Mn2MoO6 (#136) by r2SCAN+U => density 5.20 g/cm³
LiFe3Co3P4 (#187) by r2SCAN => bulk modulus 173 GPa